Crystal & Space group & Case & Method & Remark & Result \\
\hline
PdAuSnSb & - & (11$\bar{2}$0) thin film, approximately 8 Å thick, with In on the outermost Sn sites & DFT (PBEsol) & - & mean nearest-neighbour distance 2.680 Å; z$_{max}$ − z$_{min}$ of the atomic positions 6.348 Å; substituent–host nearest-neighbor distance in the film 2.707 Å \\
RhNi3 & Pm-3m & (111) surface, 8.2 Å film & DFT (PBEsol) & - & mean nearest-neighbour distance 2.486 Å; geometric slab thickness excluding atomic radii 6.177 Å; smallest interatomic separation 2.478 Å \\
orthorhombic ScGeTe$_{4}$ & Cmc2$_{1}$ & two-dimensional crystal, 1 monolayer & r2SCAN+rVV10 & - & mean nearest-neighbour distance 2.732 Å; z$_{max}$ − z$_{min}$ of the atomic positions 7.563 Å; a-axis lattice constant 3.908 Å; b-axis lattice constant 11.10 Å \\
tetragonal Ag$_{3}$Cu$_{7}$ & P4/mmm & (110) facet, thickness t = 8.0 Å & r2SCAN meta-GGA & - & mean nearest-neighbour distance 2.503 Å; geometric slab thickness excluding atomic radii 6.182 Å; smallest interatomic separation 2.393 Å \\
hexagonal CoNi$_{5}$ & P$\bar{6}$m2 & (11$\bar{2}$0) facet, thickness t = 7.3 Å & DFT (PBEsol) & - & mean nearest-neighbour distance 2.361 Å; geometric slab thickness excluding atomic radii 5.952 Å; smallest interatomic separation 2.337 Å \\
Fe5Co & P-3m1 & (11-20) surface, 7.9 Å film & DFT (PBEsol) & - & mean nearest-neighbour distance 2.393 Å; geometric slab thickness excluding atomic radii 5.946 Å; smallest interatomic separation 2.357 Å \\
LaRhAl2 & - & (001) film, about 11 Å thick (on the ordered crystal's own axes), with Sn for the outermost Al & DFT (PBEsol) & - & mean nearest-neighbour distance 2.627 Å; z$_{max}$ − z$_{min}$ of the atomic positions 10.13 Å; substituent–host nearest-neighbor distance in the film 2.710 Å \\
Sr5SSe4 & I4/mmm & (100) surface, 4.4 Å film & HSE06 hybrid DFT & - & mean nearest-neighbour distance 2.905 Å; geometric slab thickness excluding atomic radii 2.515 Å; smallest interatomic separation 2.816 Å \\
CaCo$_{4}$As$_{2}$ & - & (100) thin film, ~14 Å thick, indexed on the ordered crystal's axes, outermost As replaced by Bi & DFT (PBEsol) & - & mean nearest-neighbour distance 2.417 Å; z$_{max}$ − z$_{min}$ of the atomic positions 15.80 Å; substituent–host nearest-neighbor distance in the film 2.532 Å \\
tetragonal Ag$_{4}$Cu$_{3}$ & I4mm & (100) facet, thickness t = 7.1 Å & r2SCAN meta-GGA & - & mean nearest-neighbour distance 2.577 Å; geometric slab thickness excluding atomic radii 7.365 Å; smallest interatomic separation 2.381 Å \\
cubic TiFeIrGa & F$\bar{4}$3m & (110) facet, thickness t = 8.4 Å & r2SCAN meta-GGA & doubtful & mean nearest-neighbour distance 2.528 Å; geometric slab thickness excluding atomic radii 6.811 Å; smallest interatomic separation 2.496 Å \\
ScBi2S4Cl & C2/m & (010) surface, 9.8 Å film & HSE06 hybrid DFT & - & mean nearest-neighbour distance 2.554 Å; geometric slab thickness excluding atomic radii 8.694 Å; smallest interatomic separation 2.392 Å \\
orthorhombic ordered Cs$_{0.2}$Rb$_{0.8}$Br & Immm & (100) facet, thickness t = 9.8 Å & HSE06 hybrid DFT & - & mean nearest-neighbour distance 3.384 Å; geometric slab thickness excluding atomic radii 7.467 Å; smallest interatomic separation 3.331 Å \\
tetragonal LaPd$_{4}$In$_{2}$ & I4/mmm & (101) facet, thickness t = 8.7 Å & r2SCAN meta-GGA & - & mean nearest-neighbour distance 2.748 Å; geometric slab thickness excluding atomic radii 6.835 Å; smallest interatomic separation 2.695 Å \\
tetragonal PdAuSn & I4mm & (110) facet, thickness t = 10.0 Å & r2SCAN meta-GGA & - & mean nearest-neighbour distance 2.771 Å; geometric slab thickness excluding atomic radii 7.866 Å; smallest interatomic separation 2.696 Å \\
monoclinic CoGe$_{2}$ (cobalt digermanide) & C2/m & (100) facet, thickness t = 7.2 Å & r2SCAN meta-GGA & - & mean nearest-neighbour distance 2.391 Å; geometric slab thickness excluding atomic radii 5.390 Å; smallest interatomic separation 2.349 Å \\